Simulation summary

1. Zr2TaW2C3 (I4/mmm): DFT (r2SCAN) mean atomic volume 13.4 A^3/atom
2. BC₃N (P3m1): DFT (r2SCAN) mean atomic volume 9.5 A^3/atom